| Crystal | Theory | Remark | Result |
|---|---|---|---|
| adsorbed Al(CH<sub>3</sub>CH(CH<sub>2</sub>)CH<sub>3</sub>)Cl on Al<sub>3</sub>Sc(111) with mixed Al/Sc termination | rev-vdW-DF2 | - | shortest bond from adsorbate Al to surface Al 2.64 Å; shortest bond from adsorbate Al to surface Sc 3.00 Å; shortest bond from adsorbate Cl to surface Sc 2.63 Å; Al-C bond length within the adsorbate 1.99 Å; longest C-C bond length within the adsorbate 1.54 Å; Al-Cl bond length within the adsorbate 2.28 Å |
| AlH2 adsorbed on Al-terminated γ-TiAl(110) | rev-vdW-DF2 | some starts fell apart, so it may be short-lived | shortest bond from adsorbate Al to surface Al 2.60 Å; shortest bond from adsorbate Al to surface Ti 2.65 Å; shortest bond from adsorbate H to surface Al 1.72 Å; longest Al-H bond length within the adsorbate 1.82 Å |